Calculated properties

Task: estimate the HSE result for C₁₆H₁₄O₄ (P1̄).
Answer: computed lowest direct bandgap 2.78 eV and computed band gap including spin-orbit coupling 2.78 eV

Q: What does r²SCAN+U shifted to the HSE06 gap give for CaFe2(P2O7)2 (P-1)?
A: The principal refractive index at 589 nm (axis inclined 42° to c) is 1.74, the RI at 589 nm (vibration direction 38° from b) is 1.75 and the principal refractive index at 589 nm (axis inclined 48° to c) is 1.81.

Task: estimate the r²SCAN+rVV10 result for Eu-151 Mossbauer data on MnEuI₄ (P2/m).
Answer: Eu Mössbauer shift δ (w.r.t. EuF₃) -12.5 mm/s, nuclear quadrupole coupling constant of europium -5.62 mm/s, V_zz at the Eu nucleus -4.47 ×10²¹ V/m² and electric field gradient asymmetry η at the europium nucleus 0.11

Q: What does r²SCAN shifted to the HSE06 gap give for Sr2Zn2O2SeS (P3m1)?
A: The long-wavelength index of refraction is 2.12, the high-frequency dielectric constant is 4.50, the refractive index at 589 nm is 2.20, the Δn (long-wavelength limit) is 0.149, the birefringence (λ = 589 nm) is 0.184 and the constringence is 18.